With BEEF-vdW, we obtain for VNb₃Se₁₀ [Pm, #6] (ε_biax = +1% in the (001) plane) a strain energy of 1.204 meV/atom and an avg. in-plane stress (+ = tension) of 0.711 GPa. With PET-OMAD-S (machine-learned potential), we obtain for AuIr₂Zr [P4/mmm, #123] (uniaxial strain ε = +1% along [001]) a strain energy of 1.234 meV/atom and an axial stress under uniaxial loading (tensile positive) of 2.538 GPa. With GFN1-xTB (tight binding), we obtain for ordered Ge₁.₅Si₁.₅C [Pmm2, #25] (uniaxial strain ε = -2.4% along [001]) a strain energy of 3.394 meV/atom and an axial stress under uniaxial loading (tensile positive) of -2.789 GPa. With DFT-r2SCAN, we obtain for ordered Sn₀.₄Ge₀.₆Se [Immm, #71] (ε_biax = -3% in the (001) plane) a strain energy of 17.87 meV/atom and an avg. in-plane stress (+ = tension) of -3.930 GPa. Calculations on Sr₂Pd₄As₃Pb [P4̄m2, #115] (ε_biax = -0.75% in the (110) plane) with DFT-PBEsol (remark: doubtful) yield a strain energy of 0.878 meV/atom. With DFT-r2SCAN, we obtain for Ru₂PtNiBa₂Ge₄ [P4̄m2, #115] (ε_biax = +0.75% in the (001) plane) (remark: doubtful) a strain energy of 1.072 meV/atom. With PET-OMat-S (machine-learned potential), we obtain for SnGe₄Si₇ [Cm, #8] (ε_biax = -3% in the (010) plane) a strain energy of 20.87 meV/atom and an avg. in-plane stress (+ = tension) of -4.980 GPa. With PET-OMat-S (machine-learned potential), we obtain for changchengite (BiIrS) (under uniaxial strain of -3.6% in the [001] direction, other dimensions fixed) a strain energy of 20.82 meV/atom and an axial stress under uniaxial loading (tensile positive) of -9.552 GPa. With rSCAN, we obtain for Zr₂SrBaO₆ [Imm2, #44] (uniaxial strain ε = +2% along [100]) a strain energy of 3.928 meV/atom and an axial stress under uniaxial loading (tensile positive) of 4.487 GPa. Calculations on cubic titanium disulfide [Fd3̄m, #227] (biaxially strained by +2% in the (110) plane, cell otherwise fixed) with DFT-PBEsol yield a strain energy of 5.023 meV/atom and an avg. in-plane stress (+ = tension) of 2.366 GPa. With MACE-MPA-0 (machine-learned potential), we obtain for TbNaSe₂ [R3̄m, #166] (ε_biax = -1.5% in the (112̄0) plane) a strain energy of 2.926 meV/atom and an avg. in-plane stress (+ = tension) of -1.216 GPa. With PET-OMat-S (machine-learned potential), we obtain for BiNiPd₆ [P4/mmm, #123] (uniaxial strain ε = -2% along [001]) a strain energy of 1.038 meV/atom and an axial stress under uniaxial loading (tensile positive) of -0.952 GPa. Calculations on Sb₈S₉ [R3̄m, #166] (under uniaxial strain of -2.4% in the [11̄00] direction, other dimensions fixed) with optPBE-vdW yield a strain energy of 4.322 meV/atom and an axial stress under uniaxial loading (tensile positive) of -2.169 GPa. With MEAM (force field), we obtain for Co₂Fe₂Mn₃ [R3m, #160] (biaxially strained by +1% in the (0001) plane, cell otherwise fixed) a strain energy of 2.699 meV/atom and an avg. in-plane stress (+ = tension) of 3.595 GPa. Calculations on ReSTe [F4̄3m, #216] (biaxially strained by +3% in the (111) plane, cell otherwise fixed) with DFT-PBEsol yield a strain energy of 20.56 meV/atom and an avg. in-plane stress (+ = tension) of 4.872 GPa. With MACE-MPA-0 (machine-learned potential), we obtain for ordered Si₀.₁₂₅Ge₀.₈₇₅ [P4̄m2, #115] (uniaxial strain ε = +3% along [001]) a strain energy of 5.135 meV/atom and an axial stress under uniaxial loading (tensile positive) of 2.372 GPa. With r2SCAN+D3(BJ)-ATM, we obtain for Cu₃CS₄ [I4̄2m, #121] (uniaxial strain ε = -1% along [001]) a strain energy of 0.336 meV/atom and an axial stress under uniaxial loading (tensile positive) of -0.755 GPa. Calculations on Sb4Te3 [R-3m] (-4.5% uniaxial strain along [11-20]) with MACE-MPA-0 (machine-learned potential) yield a strain energy of 7.993 meV/atom and an axial stress under uniaxial loading (tensile positive) of -1.712 GPa. Calculations on GaCd₂AgSe₄ [Cm, #8] (ε_biax = +1% in the (010) plane) with SevenNet-0+D3(BJ) (machine-learned potential) yield a strain energy of 0.931 meV/atom and an avg. in-plane stress (+ = tension) of 0.569 GPa. Calculations on GaIn3N2Sb2 [Pm] (-1.2% uniaxial strain along [001]) with DFT-r2SCAN yield a strain energy of 0.695 meV/atom and an axial stress under uniaxial loading (tensile positive) of -0.835 GPa. With MACE-MPA-0 (machine-learned potential), we obtain for Nb₃Si₂ [P4/mbm, #127] (ε_biax = +0.8% in the (100) plane) a strain energy of 2.307 meV/atom and an avg. in-plane stress (+ = tension) of 2.900 GPa. With rev-vdW-DF2, we obtain for γ-indium monoselenide (ε_biax = -1.2% in the (101̄0) plane) a strain energy of 1.450 meV/atom and an avg. in-plane stress (+ = tension) of -0.641 GPa. Calculations on ordered Hf₁.₅Ti₀.₅Pt₃ [Amm2, #38] (ε_biax = +1% in the (001) plane) with PET-OMat-S (machine-learned potential) yield a strain energy of 3.493 meV/atom and an avg. in-plane stress (+ = tension) of 3.171 GPa. Calculations on Sc₄C₃ [I4̄3d, #220] (ε_biax = +1% in the (001) plane) with DFT-PBEsol yield a strain energy of 1.943 meV/atom and an avg. in-plane stress (+ = tension) of 2.440 GPa. With CHGNet 0.3.0 (machine-learned potential), we obtain for Pd₉FeTi₂ [P4/mmm, #123] (under +1.5% shear between [001] and [100]) a strain energy of 0.498 meV/atom and a stress in shear of 0.704 GPa. With HSEsol, we obtain for GaNi₉Sc₂ [P4/mmm, #123] (ε_biax = +1.2% in the (001) plane) (remark: doubtful) a strain energy of 2.116 meV/atom and an avg. in-plane stress (+ = tension) of 2.359 GPa. With r2SCAN+D3(BJ), we obtain for GaAs5Se6Te3 [P3m1] (-3% biaxial strain in the (0001) plane) a strain energy of 17.18 meV/atom and an avg. in-plane stress (+ = tension) of -3.914 GPa. With MACE-MPA-0 (machine-learned potential), we obtain for Pt₃Sc₂Ca [P4/mmm, #123] (uniaxial strain ε = -3% along [001]) a strain energy of 5.369 meV/atom and an axial stress under uniaxial loading (tensile positive) of -2.838 GPa. With r2SCAN+D3(BJ), we obtain for carbon subsulfide [Cmce, #64] (under +4.5% shear between [100] and [010]) a strain energy of 0.400 meV/atom and a stress in shear of 0.137 GPa. Calculations on Sn₂LaKO₆ [P4/mmm, #123] (uniaxial strain ε = +2.4% along [100]) with vdW-DF-cx yield a strain energy of 5.972 meV/atom and an axial stress under uniaxial loading (tensile positive) of 5.648 GPa. Calculations on WMo2Te6 [C2/m] (+2.4% biaxial strain in the (001) plane) with rVV10 yield a strain energy of 6.677 meV/atom and an avg. in-plane stress (+ = tension) of 1.570 GPa. With PET-OMat-S (machine-learned potential), we obtain for MoNiCuAl [P4mm] (+2% biaxial strain in the (100) plane, other dimensions held) a strain energy of 11.37 meV/atom and an avg. in-plane stress (+ = tension) of 6.688 GPa.